Simulation summary

v2-sregTM run on Tl2TcF6 in P-3m1, Cd substituting for Tl, 1 in 6 (remark: doubtful: the average over energy may be far from the value at the Fermi level itself, and can even change the other way) finished: near-Fermi-level density of states (DOS, window half-width ≈ 0.4 eV) = 0.913 states/eV per atom
r2SCAN run on BaCuSn in P-6m2, neutral Sn interstitial, 24-atom cell finished: near-Fermi-level density of states (DOS, window half-width ≈ 0.4 eV) = 0.557 states/eV per atom
r2SCAN+D3(BJ)-ATM run on WNbS₂Te₂ in Cm, 2D sheet, layer number N = 1 finished: cleavage energy = 0.35 J m-2
LDA run on Al₃InPAs₃ in R3m, (11-20) surface, film thickness 6.1 Å finished: calculated lowest direct bandgap = 0.486 eV
HSE12s run on RhKF₆ in R-3, (11-20) surface, film thickness 3.7 Å finished: E_vac − E_CBM = 7.66 eV
PBEsol run on CuRuW₂Nb₄ in R-3m, molybdenum atom occupying a tungsten lattice site (Mo_W), substitution level 1/8 finished: near-Fermi-level density of states (DOS, window half-width ≈ 0.4 eV) = 0.604 states/eV per atom
SevenNet-0 (machine-learned potential) run on Mo3Se4 in R-3, Ti substituting for Mo, 1 in 12 finished: substitutional energy = -1.40 eV
TASK run on Mo₂S₂SeTe in Pm, 2D sheet, layer number N = 1 (remark: doubtful) finished: E_vac − E_VBM = 5.08 eV
PBEsol run on InCuMg₄ in C2/c, zinc atom occupying a magnesium lattice site (Zn_Mg) (13-fold site), substitution level 1/16 finished: near-Fermi-level density of states (DOS, window half-width ≈ 0.4 eV) = 0.370 states/eV per atom
HSE06 run on TiIr2 in Pnma finished: near-Fermi-level density of states (DOS, window half-width ≈ 0.4 eV) = 0.438 states/eV per atom
HSE06 run on MgZn2-type Ag₂K, (10-10) surface, film thickness 5.0 Å finished: E_vac − EF = 2.49 eV
r2SCAN run on Ga2AlP2Sb in Cm (remark: doubtful) finished: hole effective mass (harmonic mean over directions) = 0.214 mₑ
r2SCAN+SOC run on Cu₂PtSc₄Mg in R-3m finished: near-Fermi-level density of states (DOS, window half-width ≈ 0.4 eV) = 0.712 states/eV per atom
vdW-DF2 run on Zn₇Pd₂Zr₃ in C2/m, yttrium atom occupying a zirconium lattice site (Y_Zr) (15-fold site), substitution level 1/9 finished: near-Fermi-level density of states (DOS, window half-width ≈ 0.4 eV) = 0.789 states/eV per atom
PET-OMat-S (machine-learned potential) run on In3GaAs4 in Pmm2, neutral Ga vacancy, 32-atom cell, from the pure elements finished: defect formation energy = 2.99 eV
MACE-MPA-0 (machine-learned potential) run on NiPd₂CoFeMn₃ in C2/m finished: average volume per atom = 13.7 Å3/atom